Computed values

Compound  Space group  System  measured  Method  Remark  Result
(11-20)-oriented trigonal K2SiH6 surface  -  t_film = 5.3 Å  -  r2SCAN  -  theoretical bandgap 1.9 eV
Cd6 S5 Se1  P2/m  phosphorus dopant on a sulfur site (site 3 of 3), 1 in every 10 substituted  -  HSE06  doubtful: it includes the strain energy of another functional's geometry  substitutional energy 2.4 eV
Ag1 Al8 Cu1 W2  P312  tantalum dopant on a tungsten site (next to 9 Al and 3 Cu), 1 in every 6 substituted  -  WC  -  DOS within ~0.4 eV of EF 0.517 states/eV per atom
Pt9 Sn1 Zr2  P4/mmm  cobalt dopant on a platinum site (site 2 of 4), 1 in every 18 substituted  -  r2SCAN  -  DOS within ~0.4 eV of EF 0.258 states/eV per atom; spin polarization ratio near the Fermi energy -35.23 %; total spin magnetic moment of the cell 1.278 Bohr magnetons; maximum spin magnetic moment on a single atom 1.611 Bohr magnetons
C2 Si1 Ta1  Cm  phosphorus dopant on a carbon site (site 5 of 8), 1 in every 24 substituted  -  r2SCAN  -  substitutional energy 1.2 eV
OII-HfO2  -  tellurium dopant on a hafnium site, 1 in every 8 substituted  HfO2 (phase not stated): band gap = 5.6 eV (approximate, gate dielectric)  HSE06  -  theoretical widest gap in the density of states around EF 4.252 eV; theoretical electronic gap between occupied and empty levels 4.252 eV
(100)-oriented α-Na2UO4 surface  -  t_film = 8.5 Å  -  r2SCAN  -  conduction band minimum below the vacuum level 4.2 eV
Nb1 Se2  P-6m2  strontium dopant on a niobium site (site 1 of 3), 1 in every 12 substituted  -  PET-MAD-S 1.6 (machine-learned potential)  doubtful: it includes the strain energy of another functional's geometry  substitutional energy -0.1 eV
H2 Lu1 O2 S2 Y1  Pm  -  -  HSE06  -  theoretical bandgap 3.8 eV
wurtzite ZnO  P63mc  Pt substituting for Zn, 1 in 18  -  PBEsol+U  -  total spin magnetic moment of the cell 2 Bohr magnetons; maximum spin magnetic moment on a single atom 1.181 Bohr magnetons
HfSnS2  R-3m  neutral S vacancy, 36-atom cell, from the pure elements  -  SG4  doubtful: it includes the strain energy of another functional's geometry  energy of formation 3.6 eV
Ag3 Cu4  I4/mmm  platinum dopant on a silver site (12-fold site), 1 in every 15 substituted  -  mBEEF  -  DOS within ~0.4 eV of EF 0.277 states/eV per atom
(010)-oriented Ag1 Ca1 La1 Te3 surface  P21/m  t_film = 8.7 Å  -  HISS+SOC  -  theoretical smallest direct gap 1.825 eV
Br6 Cs2 Hg1 Sn1  Fm-3m  neutral tin vacancy, 40-atom simulation cell  -  Hartree-Fock  -  maximum spin magnetic moment on a single atom 0.260 Bohr magnetons
palmierite-type Ba3Nb2O8  -  hafnium dopant on a niobium site, 1 in every 4 substituted  -  AM05  -  substitutional energy 1.7 eV
(11-20)-oriented Al1 As2 In2 N1 surface  P3m1  t_film = 5.9 Å  -  r²SCAN+D3(BJ)-ATM  -  conduction band minimum below the vacuum level 4.5 eV
Ni3AuZn2  P4/mmm  -  -  PBEsol  -  volume 12 Å³ per atom
Co1 Cu1 Ni2  P4/mmm  -  -  PBEsol  -  enthalpy of formation 0.0 eV/atom
Pd2In  Pnma  (010) surface, 6.3 Å film  -  r2SCAN  -  electron work function 4.5 eV
TaRu3  -  (0001) film, about 9 Å thick, with Rh for the outermost Ru  -  N12-SX  -  DOS within ~0.2 eV of EF 0.499 states/eV per atom
In1 O4 V1  -  (001) slab, around 7 angstroms thick, outermost oxygen swapped out for selenium  -  PBEsol  -  electron work function 4.9 eV
In2 S8 Zn5  I-4m2  -  In2 S8 Zn5 (hexagonal): band gap = 2.84 eV  WC  -  theoretical widest gap in the density of states around EF 1.374 eV; theoretical electronic gap between occupied and empty levels 1.374 eV
Sr2Ti2AsSbOF2  I4mm  -  -  PBEsol  -  lowest optical phonon frequency at Γ (imaginary shown as negative) 79.03 cm-1
(11-20)-oriented Cr2 Mn1 surface  P-3m1  t_film = 9.8 Å  -  PBEsol  -  DOS within ~0.2 eV of EF 1.471 states/eV per atom